First-principles data

Formula  Symmetry  Case  Method  Remark  Vacuum work function [eV]
YPtAg  Cmcm, #63  (0 1 0)-oriented surface, 14.3 Å slab  BEEF-vdW  -  2.92
V2CoPd  P4/mmm  (110) surface, 5.5 Å film  DFT-HSE06  -  4.36
TiAl5  C2/m, #12  (0 1 0)-oriented surface, 17.1 Å slab  DFT-HSE06  -  3.93
Sc3NiZn2  P4/mmm, #123  (1 1 0)-oriented surface, 9.1 Å slab  DFT-HSE06  -  3.74
CaGa4  C2/m, #12  (0 1 0)-oriented surface, 12.1 Å slab  DFT-PBEsol  -  4.03
Ti2Pd2In  P4/mbm, #127  (1 0 0)-oriented surface, 7.4 Å slab  DFT-r2SCAN  -  3.97
V3Mn2Co  P4/mmm, #123  (1 1 0)-oriented surface, 4.0 Å slab  optPBE-vdW  -  4.76
ZrCo2Ni4  I4/mmm  (101) surface, 7.3 Å film  DFT-HSE06  doubtful  4.60
MgMnP  P4/nmm, #129  (1 0 0)-oriented surface, 5.6 Å slab  DFT (LDA)  doubtful  4.33
Sc4Ir2Rh  R-3m  (0001) surface, 14.6 Å film  r²SCAN+D3(BJ)-ATM+SOC  -  2.83
Ba5CaMg4  P4/mmm, #123  (1 0 1)-oriented surface, 16.7 Å slab  DFT-r2SCAN  -  2.68
Ni3Cu  R-3m  (11-20) surface, 4.9 Å film  BEEF-vdW  -  4.63